Computed values

* rock salt GaN with Dy on 8.33% of the cation sites, stress-free, one quasi-random Ga44Dy4N48 cell: DFT-r2SCAN (remark: not checked against measurements) unit-cell edge length a 4.297 angstrom
* diamond cubic Si, substitutional iron: DD-RSH-CAM (remark: less sure for a partly filled d or f shell; this method missed its lab check) (0/-1) thermodynamic transition level above the valence band edge 0.67 eV, (0/-1) thermodynamic transition level below the conduction band edge 0.42 eV
* CdMe2 adsorbed on hydroxylated α-Al2O3(0001), with 15.3 bridging OH per nm², associative (non-dissociative) adsorption at 0.73 nm⁻²: r2SCAN+rVV10 net QTAIM charge of the adsorbate -0.01 e, ΔE_vac on adsorption 0.58 eV
* low-density amorphous structure of InGaZnO4 at 5.53 grams per cubic centimetre, O atom (bonded to 1 Ga and 2 Zn; 3.39 Å from the defect) at interstitial H (charge -1; as H on metal; nearest metals Ga at 1.5 Å, Ga at 2.5 Å, Zn at 2.8 Å, Ga at 3.3 Å and Ga at 3.4 Å): HSE06 on r2SCAN geometries (remark: such values missed their lab check; a learned potential made the glass; usually not the lowest form at this charge; includes a lasting rearrangement of the glass) nuclear quadrupole coupling constant C_Q of ¹⁷O 5.03 MHz
* α-BeO, phosphorus-for-oxygen substitution, -1 charge state, 1 × 10²⁰ defects per cm³, excluding scattering by free carriers, isotropic average: r2SCAN + T-matrix and Boltzmann transport (remark: this method missed its lab check on dopants that give free carriers; the defect's scattering is probably a little low; the change in the bonds probably reaches beyond the atoms calculated) suppression of the phonon thermal conductivity at 300 K 50 %, excess thermal resistivity at 300 K 2.9 m K/kW
* an adlayer of NH on Mo/Si-terminated tetragonal MoSi2(110), 1.25 nm² cell: rev-vdW-DF2 (remark: the surface itself rearranges) surface work function at 11.2 adsorbates/nm² 2.51 eV, layer-averaged Bader charge of the adsorbates at a surface density of 11.2 nm⁻² -1.45 e
* TaNiGe (Pnma), r2SCAN structure, axes b < a < c: LAK G/A (ballistic) across (111) 0.376 ×10¹⁵ S/m²
* WSi2, crystal surface cut parallel to the (2 1 -1) plane, C11b structure, unreconstructed, vicinal to (110), third lowest-energy edge termination in PBEsol at midway chemical potentials, whose least coordinated atom is W with 5 neighbours, with 1 fewer Si atom per period than the crystal and its terraces would have: RPBE on rescaled PBEsol geometries (remark: not checked against measurements) WF 3.64 eV
* a-SiOCN containing 11 at.% H (Si40O40N18C10H14 cell), reaction Si-N + H2 → Si-H + H-N of one molecule with one Si-N bond, lowest of all such bonds tested: r2SCAN+rVV10 (remark: this method missed its lab check on reaction energies; the glass is a bond-switching model) overall reaction energy from the free gas molecule and guest-free glass to the product (negative if downhill) -0.27 eV
* two-atom system of uncharged P and Y in free space, lowest state found, referenced to the free atoms: scalar-relativistic r2SCAN (remark: not checked against measurements) V(r = 1.1 Å) 76.10 eV, V(r = 1.2 Å) 49.09 eV, V(r = 1.3 Å) 31.75 eV, V(r = 1.4 Å) 20.65 eV, V(r = 1.5 Å) 12.72 eV, V(r = 1.6 Å) 7.370 eV
* amorphous SiO2 with 4.1 OH per nm², reaction O-H* + Ru(EtCp)(NC4H4) → O-Ru(EtCp)* + pyrrole (Ru(EtCp)(NC4H4) = (ethylcyclopentadienyl)(pyrrolyl)ruthenium) at a full inhibitor layer of bis(dimethylamino)dimethylsilane (bound by SiMe2(NMe2)2 + H* → SiC4H12N* + C2H7N; 2.1 per nm²), less one molecule per cell,, 1.45 nm² cell: HSE06-D3(BJ)//r2SCAN+rVV10 (remark: not checked against measurements; one patch of a glass that a learned potential made; the reference layer relaxed to a lower form; the slab has a lower form) ΔE, separated reactants → adsorbed products 0.05 eV, E(separated products) − E(separated reactants) 1.07 eV
* elementary step Ta(CH3O)(NH)(ad) → Ta(NH)(ad) + CH3O(ad) on ε-TaN(10-11) terminated by N atoms: harmonic transition-state theory on r2SCAN+rVV10//rev-vdW-DF2 (remark: the same calculation in rev-vdW-DF2 missed its lab check on barriers) log10 of the forward rate constant in s⁻¹ at 200 °C 1.5, log10 of the forward rate constant in s⁻¹ at 300 °C 3.3, log10 of the forward rate constant in s⁻¹ at 400 °C 4.6, log₁₀(k_−1/s⁻¹), reverse step, per site with θ = 1 for each reacting adsorbate, T = 300 °C 6.5
* monoclinic HfO2, fluorine-for-oxygen substitution, 3-fold O site, q = +1, 1e20 cm⁻³ defects, no phonon-carrier scattering: PBEsol (partly with r2SCAN force constants) + T-matrix and Boltzmann transport (remark: the same calculation in r2SCAN missed its lab check on dopants that give free carriers; the host's anharmonic force constants fit less well than usual) mean phonon-defect scattering rate at 1.5 THz (mass perturbation only) 0.00037 ns⁻¹, mean phonon-defect scattering rate at 2 THz (mass perturbation only) 0.0011 ns⁻¹, mean phonon-defect scattering rate at 3 THz (mass perturbation only) 0.0074 ns⁻¹, mean phonon-defect scattering rate at 4 THz (mass perturbation only) 0.057 ns⁻¹, mean phonon-defect scattering rate at 6 THz (mass perturbation only) 0.86 ns⁻¹, mean phonon-defect scattering rate at 8 THz (mass perturbation only) 8.8 ns⁻¹
* monoclinic (P21/c) ZrO2 with Ga on 3.12% of cation sites and F on 1.56% of anion sites, fully relaxed, single Zr31GaO63F SQS: HSE06 on r2SCAN+rVV10 geometries (remark: not checked against measurements) energy relative to the polar o-phase (Pca2_1) -61.3 meV per formula unit
* C2H6* → 2 CH3* on Al-terminated Al3Ta(110): rev-vdW-DF2 C–C separation in the transition state of the bond undergoing scission 2.19 angstrom, ν_imag of the transition state (magnitude, slab frozen) 582 1/cm, net Bader charge of the adsorbate at the transition state -0.47 e, change in forward activation energy on including zero-point energy -0.13 eV
* Ir substituted at the Ru position in non-crystalline Ru72B28, site average: PBEsol on r2SCAN geometries (remark: the same calculation in r2SCAN missed its lab check; a learned potential made the glass; sites were chosen for an easy hop of the host's atom) relative activation energy for vacancy hopping vs Ru (barrier difference less binding) -0.08 eV